DFT results

formula & symmetry & case & theory & remark & result \\
\hline
zirconium titanium vanadium sulfide (ZrTiVS$_6$) & P3m1 & same cell size and shape as ZrTiSnS$_6$ & r2SCAN+D3(BJ) & - & N(E) within ~0.2 eV of E$_F$ 0.327 states/eV per atom; electron spin polarization in an energy window around E$_F$ 89.77 %; largest local spin magnetic moment μ$_{spin}$ 1.361 μB \\
zirconium tungsten silicide (ZrW$_2$Si$_2$) & P4/mbm & same cell size and shape as ZrTa$_2$Si$_2$ & r2SCAN+SOC & - & N(E) within ~0.2 eV of E$_F$ 0.593 states/eV per atom \\
Ti3AuRh2 & P4/mmm & - & PBEsol & - & N(E) within ~0.2 eV of E$_F$ 1.278 states/eV per atom; electron spin polarization in an energy window around E$_F$ 0.08 %; Hill-averaged shear modulus G$_H$ 51.27 GPa; VRH Young's modulus 140.9 GPa; C$_{11}$ 248.3 GPa; C$_{12}$ 138.8 GPa \\
Li-Ba-Ga-Bi compound LiBaGaBi$_2$ & I$\bar{4}$m2 & - & r2SCAN+D3(BJ) & - & N(E) within ~0.2 eV of E$_F$ 0.088 states/eV per atom \\
Fe-Ga-Pb compound FeGaPb & F$\bar{4}$3m & - & r2SCAN & not the ground state & N(E) within ~0.2 eV of E$_F$ 0.603 states/eV per atom; Fermi velocity averaged over the Fermi surface 6.674 10⁵ m/s; electron spin polarization in an energy window around E$_F$ -38.96 %; largest local spin magnetic moment μ$_{spin}$ 2.595 μB \\
Y3Rh2Ag & P4/mmm & -0.75% biaxial strain in the (001) plane & HSE06 & doubtful & N(E) within ~0.2 eV of E$_F$ 0.671 states/eV per atom \\
Pd$_5$SiP & P4/mmm & - & LDA & - & N(E) within ~0.2 eV of E$_F$ 0.431 states/eV per atom \\
HgZn8 & I4/mmm & - & r2SCAN+SOC & - & N(E) within ~0.2 eV of E$_F$ 0.304 states/eV per atom \\
Ti4CAs2N & P-3m1 & - & LDA & - & N(E) within ~0.2 eV of E$_F$ 0.539 states/eV per atom \\
scandium gallium nitride (Sc$_3$GaN) & Pm$\bar{3}$m & - & HSE06 & - & N(E) within ~0.2 eV of E$_F$ 0.376 states/eV per atom \\
hafnium indium gallium carbide (Hf$_4$InGaC$_2$) & P$\bar{6}$m2 & - & LDA & - & N(E) within ~0.2 eV of E$_F$ 0.270 states/eV per atom \\
ZrPdAg & P4/nmm & - & r2SCAN+SOC & - & N(E) within ~0.2 eV of E$_F$ 0.588 states/eV per atom \\
Hf-Pt-Cu compound Hf$_4$PtCu & P4/mmm & - & HSE06 & - & N(E) within ~0.2 eV of E$_F$ 0.480 states/eV per atom \\
Nb$_4$GeC$_2$Sb & P$\bar{6}$m2 & - & vdW-DF-cx & - & N(E) within ~0.2 eV of E$_F$ 0.529 states/eV per atom \\
Ti-Al compound TiAl$_3$ & Pmmm & - & optB88-vdW & - & N(E) within ~0.2 eV of E$_F$ 0.527 states/eV per atom \\
Ba-Pd-Ga compound BaPdGa$_3$ & I4mm & - & AM05 & - & N(E) within ~0.2 eV of E$_F$ 0.491 states/eV per atom \\
Ta-Pt-Ga compound Ta$_2$PtGa$_3$ & R$\bar{3}$m & - & optB88-vdW & - & N(E) within ~0.2 eV of E$_F$ 0.394 states/eV per atom \\
GaAl$_4$P$_4$Bi & R3m & - & r2SCAN & - & N(E) within ~0.2 eV of E$_F$ 0.078 states/eV per atom \\
Mg-Sc-Al compound MgSc$_2$Al & Fm$\bar{3}$m & - & PBEsol & - & N(E) within ~0.2 eV of E$_F$ 0.641 states/eV per atom; Fermi velocity averaged over the Fermi surface 3.256 10⁵ m/s; polarization-averaged intraband plasma energy 3.118 eV; bulk resistivity × MFP, directional mean 17.88 10⁻¹⁶ Ω m² \\
hafnium lead germanide (Hf$_4$PbGe) & I422 & - & TM & - & N(E) within ~0.2 eV of E$_F$ 0.390 states/eV per atom \\
cobalt iridium germanide (CoIrGe$_2$) & Pmn2$_1$ & uniaxial strain ∥ [010]: +1% & r2SCAN+SOC & - & N(E) within ~0.2 eV of E$_F$ 0.701 states/eV per atom \\
Zn2Ni3In & R-3m & - & mBEEF & - & N(E) within ~0.2 eV of E$_F$ 0.825 states/eV per atom \\
Ta2Pb2CGe3 & Pmm2 & - & r2SCAN & - & N(E) within ~0.2 eV of E$_F$ 0.430 states/eV per atom \\
hafnium molybdenum boride (HfMoB$_2$) & Amm2 & - & r2SCAN & - & N(E) within ~0.2 eV of E$_F$ 0.140 states/eV per atom; polarization-averaged intraband plasma energy 2.679 eV; bulk resistivity × MFP, directional mean 37.78 10⁻¹⁶ Ω m² \\
SnCd$_2$SiAs$_4$ & I$\bar{4}$2m & uniaxial strain ∥ [100]: +2.4% & BEEF-vdW & - & N(E) within ~0.2 eV of E$_F$ 0.153 states/eV per atom; total energy per atom referenced to zero strain 1.814 meV/atom; uniaxial stress (tension positive) 0.947 GPa \\
Cu-Ni-Sn compound Cu$_3$Ni$_3$Sn$_2$ & Fmmm & (100) in-plane biaxial strain of -1.5% & r2SCAN & - & N(E) within ~0.2 eV of E$_F$ 0.515 states/eV per atom; total energy per atom referenced to zero strain 3.348 meV/atom; ⟨σ$_∥$⟩ (tension positive) -2.710 GPa \\
platinum germanide (PtGe$_2$) & Fm$\bar{3}$m & - & WC & - & N(E) within ~0.2 eV of E$_F$ 0.428 states/eV per atom; Fermi velocity averaged over the Fermi surface 7.389 10⁵ m/s \\
Pt-Ni-Cu-Al compound PtNiCuAl$_3$ & P3m1 & - & WC & - & N(E) within ~0.2 eV of E$_F$ 0.251 states/eV per atom \\
Mg4Cu3In & P4/mmm & - & vdW-DF-C09 & - & N(E) within ~0.2 eV of E$_F$ 0.270 states/eV per atom \\
TiNb2Al2 & P4/mbm & on the lattice of TiMo2Al2 & WC & - & N(E) within ~0.2 eV of E$_F$ 0.729 states/eV per atom \\
Nb-Pt compound NbPt$_2$ & Immm & - & r2SCAN & - & N(E) within ~0.2 eV of E$_F$ 0.524 states/eV per atom; Fermi velocity averaged over the Fermi surface 6.427 10⁵ m/s; polarization-averaged intraband plasma energy 6.340 eV; bulk resistivity × MFP, directional mean 8.784 10⁻¹⁶ Ω m² \\
MgFeNi2C & P4/mmm, no. 123 & - & PBEsol & - & N(E) within ~0.2 eV of E$_F$ 0.509 states/eV per atom; electron spin polarization in an energy window around E$_F$ -15.09 %; largest local spin magnetic moment μ$_{spin}$ 0.351 μB \\